Simulation summary

monoclinic hafnia (P2_1/c), iridium at the hafnium position (IrHf), net spin 1 μB at charge -2 and 0 μB at charge -3 / DFT-r2SCAN (remark: one charge is never the lowest (negative U); the host also self-traps holes; from an extrapolated curve; such barriers missed their lab check, and real ones can be far lower) / classical activation energy for hole capture at charge -3, from the CC diagram: 2.11 eV